Calculated properties

When rhombohedral Th2IrBr2 (R-3m, no. 166) is calculated with r2SCAN+rVV10, the electric field gradient Vzz at Th is -11.2 ×10²¹ V/m², the magnitude of the Th quadrupole coupling constant is 843 MHz, the Th NQR frequency ν_NQR (highest line) is 253 MHz, the electric field gradient Vzz at Ir is -19.0 ×10²¹ V/m² and the EFG asymmetry (Ir) is 0.00.
We ran r2SCAN on tetragonal FePt4CuGa2 (P4/mmm, no. 123) and found that its electric field gradient Vzz at Pt is -12.6 ×10²¹ V/m² and its EFG asymmetry (Pt) is 0.30.